Calculated properties

Crystal & Case & Method & Remark & ⁶⁷Zn quadrupolar coupling constant C_Q [MHz] \\
\hline
amorphous InGaZnO₄ quenched at 3 K/ps & Zn atom (bonded to 4 O at 1.90 to 2.08 Å), defect-free, quenched sample 7 & LAK on r2SCAN geometries & such values missed their lab check; a learned potential made the glass & -23.9 \\